Within r2SCAN+rVV10, C5H7ClN2NiO4 [Pna21] is found to have an effective DOS Nv (T = 300 K) of 3.3e+20 cm^-3, a spacing between the uppermost valence band and the next one of like spin of 0.03 eV and a depth of the opposite-spin valence-band top below the VBM of 0.13 eV.
Within r2SCAN, Ag2Zn2Al [C2/c] is found to have an unscreened intraband plasma energy of 7.91 eV, a minimum principal-axis bare plasma energy ħω_p,min of 7.70 eV, a position of the lowest plasmon resonance of 12.21 eV, a negative of the ratio of the real to the imaginary part of the permittivity at 633 nm of 0.08, a solar absorptance of an opaque sample of 28 % and a visible transmittance T_vis at a film thickness of 10 nm of 14 %.
Zn3Ga7 [C2/m] was studied in r2SCAN, where its unscreened intraband plasma energy equals 10.67 eV, its minimum principal-axis bare plasma energy ħω_p,min equals 10.34 eV, its position of the lowest plasmon resonance equals 13.63 eV, its negative of the ratio of the real to the imaginary part of the permittivity at 633 nm equals 3.1, its solar absorptance of an opaque sample equals 8 % and its visible transmittance T_vis at a film thickness of 10 nm equals 9 %.
Within r2SCAN, Zr8Co2Zn [C2/m] is found to have a magnetic moment of 0.0 μ_B/atom.
Within r2SCAN, AcPtSn2 [Cmcm] is found to have a ⟨q_Bader⟩(Ac) of 1.72 e, a ⟨q_Bader⟩(Pt) of -1.50 e and a ⟨q_Bader⟩(Sn) of -0.11 e.
Within r2SCAN+rVV10, SnH3SBr3 [Pmc21] is found to have an electron density-of-states effective mass of 0.49 m₀, an effective density of states at the conduction band edge at 300 K of 8.7e+18 cm^-3, a splitting between the lowest and second-lowest conduction bands of 0.21 eV, a hole effective mass mp* of 0.16 m₀, a hole density-of-states effective mass of 0.17 m₀ and an effective DOS Nv (T = 300 K) of 1.7e+18 cm^-3.
EuIr4In2Ge4 [I-42m] was studied in r2SCAN, where its absolute value of the spin moment μS at the Eu site (SOC included) equals 6.75 Bohr magnetons.
MgZrP [P4/nmm] was studied in r2SCAN, where its interband ε2 at 0.5 eV equals 1.7, its interband ε2 at 0.75 eV equals 1.9, its interband ε2 at 1 eV equals 2.7, its interband ε2 at 1.25 eV equals 3.4, its interband ε2 at 1.5 eV equals 6.6 and its interband ε2 at 2 eV equals 7.6.
Y4GeTe4 [C2/m] was studied in r2SCAN+rVV10, where its 44 component of the elastic stiffness tensor in Voigt notation equals 27.3 GPa, its 55 component of the elastic stiffness tensor in Voigt notation equals 28.3 GPa, its 66 component of the elastic stiffness tensor in Voigt notation equals 40.8 GPa, its 15 component of the elastic stiffness tensor in Voigt notation equals -1.2 GPa, its 25 component of the elastic stiffness tensor in Voigt notation equals -5.8 GPa and its 35 component of the elastic stiffness tensor in Voigt notation equals 16.9 GPa.
Ta4Mo [I4/mmm] was studied in r2SCAN, where its real part of the dielectric constant at a wavelength of 633 nm equals 0.72 and its imaginary permittivity ε″ at 633 nm equals 15.
Within r2SCAN+rVV10, Au2Bi3 [C2/c] is found to have an Au 5d contribution to N(EF) in states per eV per Au atom of 0.098, a Bi 6s contribution to N(EF) in states per eV per Bi atom of 0.029 and a Bi 6p contribution to N(EF) in states per eV per Bi atom of 0.55.
Within r2SCAN, YbOs2Si2 [I4/mmm] is found to have a slope of ln(magnetic moment) vs. ln(volume) of -0.43 and a hydrostatic bulk modulus of 162 GPa.